Simulation summary

HSE06 run on Cr3Si-type AlNb₃, substitutional Pt impurity at the Al site (Pt_{Al}), dopant: Pt, 6.25% finished: DOS near EF (about ±0.4 eV) = 0.888 states/eV per atom
PBEsol run on AuPd₈Fe₂ in No. 12 finished: DOS near EF (about ±0.4 eV) = 0.875 states/eV per atom, spin polarisation in the vicinity of the Fermi level = -36.31 %, G_VRH = 66.83 GPa, E_VRH = 179.8 GPa, largest atomic spin magnetic moment = 3.268 μB, Voigt-Reuss-Hill Poisson ratio ν_VRH = 0.345